Compound, Symmetry, Case, Theory, Remark, Result
MgYSc4, P4/mmm, -, DFT-PBEsol, without LO-TO splitting, top optical phonon 240 cm-1
Ga8PGeAs5Sb, P1, middle pair, DFT-PBEsol, -, theoretical gap between filled and empty levels 0.000 eV
Cs2NaVO4 (010), "P2_1/m, No. 11", slab thickness = 9.2 Å, DFT (r2SCAN), -, mean distance to the nearest neighbour 2.103 Å; distance between the film's outermost nuclei 8.445 Å; shortest distance between two atoms 1.687 Å
ScHfTaO6 (100), "P4_2nm, No. 102", slab thickness = 9.6 Å, r2SCAN+D3(BJ)-ATM, -, electron affinity 3.93 eV
alpha-diplatinum silicide, -, "point defect Mn_Si, 1-in-8 replacement", DFT (r2SCAN), doubtful: the cell's symmetry or starting geometry may have kept it from a lower structure, substitution energy 1.04 eV
ZrTi2PdNi3P4, "Pm, No. 6", -, DFT-PBEsol, -, energy of formation -1.01 eV/atom
Hf3C2N, "P-3m1, No. 164", "neutral point defect Va_N, 54-atom host supercell, chemical potentials taken from the elemental phases", hybrid DFT (HSE06), doubtful: it includes the strain energy of another functional's geometry, defect formation energy 3.23 eV
Sn2Ge2BSi7, Cm, far pair, DFT-PBEsol, doubtful: the reference from which the result counts may be unsound, interaction energy of the pair (negative for attraction) -0.074 eV
MgTiIrAl (110), "F-43m, No. 216", slab thickness = 13.1 Å, v2-sregTM, -, work function 4.15 eV
Mg2RuH4, "Cmcm, No. 63", "point defect Li_Mg, 1-in-16 replacement", r2SCAN+D3(BJ), -, substitution energy 1.01 eV
Sr2RhCoSi2, P-4m2, "Pb substituting for Si, 12.5% Pb", hybrid DFT (HSE06), -, density of states within about 0.4 eV of the Fermi level 0.399 states/eV per atom
InGa3Al3N7, "R3m, No. 160", "neutral point defect Va_Ga (site 1 of 3), 42-atom host supercell, chemical potentials taken from the elemental phases", DFT-PBEsol, -, defect formation energy 7.26 eV
Sr2Sc2O5 (001), "C2/m, No. 12", slab thickness = 11.1 Å, DFT-PBEsol, -, electron affinity 1.99 eV
Y3NiIn2Ga3, P-62m, "(10-10) surface, 6.1 Å film", hybrid DFT (HSE06), doubtful: it includes the strain energy of another functional's geometry, surface energy 1.04 J/m2
SrMgIn3, "F222, No. 22", -, hybrid DFT (HSE06), -, density of states within about 0.4 eV of the Fermi level 0.235 states/eV per atom; shear modulus (Hill average) 28.43 GPa; Young's modulus (Hill average) 69.03 GPa; Poisson's ratio (Hill average) 0.214; longitudinal speed of sound in a polycrystal 3.808 km/s; transverse speed of sound in a polycrystal 2.297 km/s
CaHgBr2, R-3m, "(11-20) surface, 14.5 Å film", MS-PBEl, -, electron affinity 2.35 eV
SrMg2Sn2, "P4/nmm, No. 129", -, DFT (LDA), -, density of states within about 0.2 eV of the Fermi level 0.202 states/eV per atom
Cs5AuBr4 (100), "I4/mmm, No. 139", slab thickness = 10.2 Å, DFT-PBEsol, -, surface energy 0.18 J/m2
Ag9Cu (110), "P4/m, No. 83", slab thickness = 18.0 Å, DFT (r2SCAN), doubtful, density of states within about 0.2 eV of the Fermi level 0.267 states/eV per atom
BaPtTe, "Cmcm, No. 63", -, PET-MAD-S 1.6+D3(BJ) (machine-learned potential), -, volume 28.7 Å³/atom
CaNiRuGe2, I-4m2, "(100) surface, 8.0 Å film", DFT (r2SCAN), -, surface energy 1.55 J/m2
Au (gold), "I4/mmm, No. 139", "point defect Ga_Au, 1-in-36 replacement", GAM, -, density of states within about 0.4 eV of the Fermi level 0.275 states/eV per atom
VRh3, Pm-3m, "(111) surface, 8.7 Å film", hybrid DFT (HSE06), doubtful: it includes the strain energy of another functional's geometry, surface energy 2.53 J/m2
Al2PAs (100), "Pmn2_1, No. 31", slab thickness = 5.9 Å, PBEsol+D3(BJ), doubtful: it includes the strain energy of another functional's geometry, surface energy 1.15 J/m2